DFT results

perovskite SrTiO3 with 3 Ba for Sr in 4 formula units, lowest arrangement found, (110) film at +2% biaxial strain, space group Pm / PBEsol (remark: not checked against measurements; for one orientation of the dopants) / wavenumber of the lowest-lying optic mode at the Brillouin-zone centre (20-atom cell, no LO–TO splitting) 86 cm^-1 / Gamma-point frequency of the top optical branch (20-atom cell, nonanalytic term omitted) 770 cm^-1
superlattice of alternating (111) layers of perovskite SrTiO<sub>3</sub> and LaScO<sub>3</sub>, P1 phase, 3/1 stacking of cation planes, no applied stress / PBEsol (remark: not checked against measurements) / wavenumber of the lowest-lying optic mode at the Brillouin-zone centre (40-atom cell, no LO–TO splitting) 48 cm^-1 / Gamma-point frequency of the top optical branch (40-atom cell, nonanalytic term omitted) 800 cm^-1
rutile TiO<sub>2</sub> supercell (16 formula units) containing 1 oxygen vacancy and 2 Er substituting for Ti, most favorable arrangement found, P1 symmetry, no external stress / PBEsol (remark: not checked against measurements; the rutile cell can't hold a distortion that may lower it) / wavenumber of the lowest-lying optic mode at the Brillouin-zone centre (47-atom cell, no LO–TO splitting) 37 cm^-1 / Gamma-point frequency of the top optical branch (47-atom cell, nonanalytic term omitted) 831 cm^-1
anatase TiO2 with 1 Zr for Ti in 16 formula units, stress-free, space group P-4m2 / PBEsol (remark: not checked against measurements) / wavenumber of the lowest-lying optic mode at the Brillouin-zone centre (48-atom cell, no LO–TO splitting) 62 cm^-1 / Gamma-point frequency of the top optical branch (48-atom cell, nonanalytic term omitted) 837 cm^-1
rutile TiO<sub>2</sub> supercell (8 formula units) containing 1 oxygen vacancy and 2 Al substituting for Ti, lowest arrangement found, (110) film strained 50% of the way to the lattice of MoO2, space group Cm / PBEsol (remark: not checked against measurements) / wavenumber of the lowest-lying optic mode at the Brillouin-zone centre (23-atom cell, no LO–TO splitting) 64 cm^-1 / Gamma-point frequency of the top optical branch (23-atom cell, nonanalytic term omitted) 861 cm^-1
anatase-phase TiO<sub>2</sub> in which 1 Al and 1 V replace Ti atoms in a cell of 8 formula units, most favorable arrangement found, P2 symmetry, no external stress / PBEsol (remark: not checked against measurements) / wavenumber of the lowest-lying optic mode at the Brillouin-zone centre (24-atom cell, no LO–TO splitting) 39 cm^-1 / Gamma-point frequency of the top optical branch (24-atom cell, nonanalytic term omitted) 823 cm^-1
perovskite SrHfO3 with 1 Hf for Sr and 1 Sr vacancy in 8 formula units, lowest arrangement found, stress-free, space group Pmm2 / PBEsol (remark: not checked against measurements) / wavenumber of the lowest-lying optic mode at the Brillouin-zone centre (39-atom cell, no LO–TO splitting) 46 cm^-1 / Gamma-point frequency of the top optical branch (39-atom cell, nonanalytic term omitted) 828 cm^-1
perovskite SmScO3, stress-free, space group Pnma / PBEsol (remark: not checked against measurements) / wavenumber of the lowest-lying optic mode at the Brillouin-zone centre (20-atom cell, no LO–TO splitting) 85 cm^-1 / Gamma-point frequency of the top optical branch (20-atom cell, nonanalytic term omitted) 659 cm^-1
Ca<sub>2</sub>TiO<sub>4</sub> (Ruddlesden-Popper), (001)-oriented film under +2% biaxial strain, space group P42/ncm / PBEsol (remark: not checked against measurements) / wavenumber of the lowest-lying optic mode at the Brillouin-zone centre (28-atom cell, no LO–TO splitting) 50 cm^-1 / Gamma-point frequency of the top optical branch (28-atom cell, nonanalytic term omitted) 784 cm^-1
rutile TiO2 with 2 Y for Ti and 1 O vacancy in 8 formula units, lowest arrangement found, (110) film at 0% biaxial strain, space group Imm2 / PBEsol (remark: not checked against measurements; for one orientation of the dopants) / wavenumber of the lowest-lying optic mode at the Brillouin-zone centre (23-atom cell, no LO–TO splitting) 48 cm^-1 / Gamma-point frequency of the top optical branch (23-atom cell, nonanalytic term omitted) 809 cm^-1
perovskite SrHfO3 with 1 Ga for Hf and 1 Nb for Hf in 8 formula units, lowest arrangement found, stress-free, space group P-1 / PBEsol (remark: not checked against measurements) / wavenumber of the lowest-lying optic mode at the Brillouin-zone centre (40-atom cell, no LO–TO splitting) 68 cm^-1 / Gamma-point frequency of the top optical branch (40-atom cell, nonanalytic term omitted) 822 cm^-1
Ba-site-substituted BaTiO<sub>3</sub> in the perovskite structure (4 Ca per 8 f.u.), one quasi-random cell, stress-free, space group Pmm2 / PBEsol (remark: not checked against measurements) / wavenumber of the lowest-lying optic mode at the Brillouin-zone centre (40-atom cell, no LO–TO splitting) 62 cm^-1 / Gamma-point frequency of the top optical branch (40-atom cell, nonanalytic term omitted) 807 cm^-1
perovskite SrTiO<sub>3</sub> supercell of 4 formula units with 1 O replaced by N and another 1 by F, most favorable arrangement found, P1 symmetry, no external stress / PBEsol (remark: not checked against measurements; functionals give different space groups) / wavenumber of the lowest-lying optic mode at the Brillouin-zone centre (20-atom cell, no LO–TO splitting) 32 cm^-1 / Gamma-point frequency of the top optical branch (20-atom cell, nonanalytic term omitted) 926 cm^-1
anatase-type TiO<sub>2</sub>, (112)-oriented film under +3% biaxial strain, space group C2/c / PBEsol (remark: not checked against measurements) / wavenumber of the lowest-lying optic mode at the Brillouin-zone centre (24-atom cell, no LO–TO splitting) 75 cm^-1 / Gamma-point frequency of the top optical branch (24-atom cell, nonanalytic term omitted) 784 cm^-1
Be-alloyed rock-salt MgO containing 5 Be in place of Mg per 16 formula units, one quasirandom arrangement, vanishing stress tensor, sp. gr. P1 / PBEsol (remark: not checked against measurements) / wavenumber of the lowest-lying optic mode at the Brillouin-zone centre (32-atom cell, no LO–TO splitting) 126 cm^-1 / Gamma-point frequency of the top optical branch (32-atom cell, nonanalytic term omitted) 1032 cm^-1
perovskite CaHfO3, (001) film at -1% biaxial strain, space group P21/m / PBEsol (remark: not checked against measurements) / wavenumber of the lowest-lying optic mode at the Brillouin-zone centre (20-atom cell, no LO–TO splitting) 82 cm^-1 / Gamma-point frequency of the top optical branch (20-atom cell, nonanalytic term omitted) 802 cm^-1
8-formula-unit SrHfO<sub>3</sub> perovskite supercell with 1 Sc substituted for Hf and 1 F for O, most favorable arrangement found, P1 symmetry, no external stress / PBEsol (remark: not checked against measurements) / wavenumber of the lowest-lying optic mode at the Brillouin-zone centre (40-atom cell, no LO–TO splitting) 70 cm^-1 / Gamma-point frequency of the top optical branch (40-atom cell, nonanalytic term omitted) 804 cm^-1
Sr-site-substituted SrTiO<sub>3</sub> in the perovskite structure (3 Ba per 8 f.u.), single stress-free SQS cell, Cm / PBEsol (remark: not checked against measurements) / wavenumber of the lowest-lying optic mode at the Brillouin-zone centre (40-atom cell, no LO–TO splitting) 75 cm^-1 / Gamma-point frequency of the top optical branch (40-atom cell, nonanalytic term omitted) 808 cm^-1
(001) TiO<sub>2</sub>/HfO<sub>2</sub> SL (anatase), 2/2 cation-plane stacking, zero stress, P21/m symmetry / PBEsol (remark: not checked against measurements) / wavenumber of the lowest-lying optic mode at the Brillouin-zone centre (24-atom cell, no LO–TO splitting) 45 cm^-1 / Gamma-point frequency of the top optical branch (24-atom cell, nonanalytic term omitted) 838 cm^-1
(Be, H) co-doped anatase TiO<sub>2</sub> (1 Be_Ti + 2 H_i in 16 f.u.), most favorable arrangement found, P1 symmetry, no external stress / PBEsol (remark: not checked against measurements) / wavenumber of the lowest-lying optic mode at the Brillouin-zone centre (50-atom cell, no LO–TO splitting) 72 cm^-1 / Gamma-point frequency of the top optical branch (50-atom cell, nonanalytic term omitted) 3127 cm^-1
perovskite-type BaTiO<sub>3</sub> with 1 Ti and 1 vacancy, both on the Ba sublattice, per 8 formula units, most stable of the arrangements considered, mechanically free, symmetry Pm / PBEsol (remark: not checked against measurements) / wavenumber of the lowest-lying optic mode at the Brillouin-zone centre (39-atom cell, no LO–TO splitting) 47 cm^-1 / Gamma-point frequency of the top optical branch (39-atom cell, nonanalytic term omitted) 828 cm^-1
perovskite SrTiO3, (110) film clamped to the lattice of SrNbO3, space group Cc / PBEsol (remark: not checked against measurements) / wavenumber of the lowest-lying optic mode at the Brillouin-zone centre (20-atom cell, no LO–TO splitting) 40 cm^-1 / Gamma-point frequency of the top optical branch (20-atom cell, nonanalytic term omitted) 793 cm^-1
Zr-doped anatase TiO<sub>2</sub> (1 Zr replacing Ti per 8 f.u.), coherently strained (001) film, biaxial ε<sub>∥</sub> = +2%, P2 symmetry / PBEsol (remark: not checked against measurements) / wavenumber of the lowest-lying optic mode at the Brillouin-zone centre (24-atom cell, no LO–TO splitting) 54 cm^-1 / Gamma-point frequency of the top optical branch (24-atom cell, nonanalytic term omitted) 799 cm^-1
Ti-site-substituted BaTiO<sub>3</sub> in the perovskite structure (7 Hf per 8 f.u.), one quasirandom arrangement, vanishing stress tensor, sp. gr. P4/m / PBEsol (remark: not checked against measurements; its symmetry isn't settled; a negative frequency is imaginary) / wavenumber of the lowest-lying optic mode at the Brillouin-zone centre (40-atom cell, no LO–TO splitting) -12 cm^-1 / Gamma-point frequency of the top optical branch (40-atom cell, nonanalytic term omitted) 834 cm^-1
rutile cell of 8 TiO<sub>2</sub> formula units in which hafnium replaces 2 of the titanium atoms, one quasirandom arrangement, vanishing stress tensor, sp. gr. P1 / PBEsol (remark: not checked against measurements) / wavenumber of the lowest-lying optic mode at the Brillouin-zone centre (24-atom cell, no LO–TO splitting) 55 cm^-1 / Gamma-point frequency of the top optical branch (24-atom cell, nonanalytic term omitted) 813 cm^-1
perovskite SrTiO<sub>3</sub> supercell of 8 formula units with 1 Ti replaced by Mg and another 2 by Nb, most favorable arrangement found, P1 symmetry, no external stress / PBEsol (remark: not checked against measurements; its symmetry isn't settled) / wavenumber of the lowest-lying optic mode at the Brillouin-zone centre (40-atom cell, no LO–TO splitting) 27 cm^-1 / Gamma-point frequency of the top optical branch (40-atom cell, nonanalytic term omitted) 826 cm^-1
perovskite BaTiO<sub>3</sub> supercell of 8 formula units with 2 Ti replaced by Ga and 1 O removed, lowest-energy configuration found, relaxed to zero stress, space group P4mm / PBEsol (remark: not checked against measurements) / wavenumber of the lowest-lying optic mode at the Brillouin-zone centre (39-atom cell, no LO–TO splitting) 57 cm^-1 / Gamma-point frequency of the top optical branch (39-atom cell, nonanalytic term omitted) 790 cm^-1
rutile modification of TiO<sub>2</sub>, (100) film strained 25% of the way to the lattice of RuO2, space group Pnn2 / PBEsol (remark: not checked against measurements) / wavenumber of the lowest-lying optic mode at the Brillouin-zone centre (24-atom cell, no LO–TO splitting) 28 cm^-1 / Gamma-point frequency of the top optical branch (24-atom cell, nonanalytic term omitted) 798 cm^-1
rutile TiO2 with 1 Sc for Ti and 1 interstitial H in 16 formula units, lowest arrangement found, stress-free, space group P1 / PBEsol (remark: not checked against measurements; the rutile cell can't hold a distortion that may lower it) / wavenumber of the lowest-lying optic mode at the Brillouin-zone centre (49-atom cell, no LO–TO splitting) 62 cm^-1 / Gamma-point frequency of the top optical branch (49-atom cell, nonanalytic term omitted) 3248 cm^-1
Sn-doped anatase TiO<sub>2</sub> (6 Sn replacing Ti per 8 f.u.), one quasirandom arrangement, vanishing stress tensor, sp. gr. C2/m / PBEsol (remark: not checked against measurements) / wavenumber of the lowest-lying optic mode at the Brillouin-zone centre (24-atom cell, no LO–TO splitting) 51 cm^-1 / Gamma-point frequency of the top optical branch (24-atom cell, nonanalytic term omitted) 760 cm^-1
Ruddlesden-Popper Sr2TiO4 with 2 Ba for Sr in 4 formula units, lowest arrangement found, stress-free, space group Pmma / PBEsol (remark: not checked against measurements) / wavenumber of the lowest-lying optic mode at the Brillouin-zone centre (28-atom cell, no LO–TO splitting) 58 cm^-1 / Gamma-point frequency of the top optical branch (28-atom cell, nonanalytic term omitted) 788 cm^-1
perovskite BaTiO3 with 5 Ca for Ba in 8 formula units, one quasi-random cell, stress-free, space group Pmm2 / PBEsol (remark: not checked against measurements) / wavenumber of the lowest-lying optic mode at the Brillouin-zone centre (40-atom cell, no LO–TO splitting) 51 cm^-1 / Gamma-point frequency of the top optical branch (40-atom cell, nonanalytic term omitted) 811 cm^-1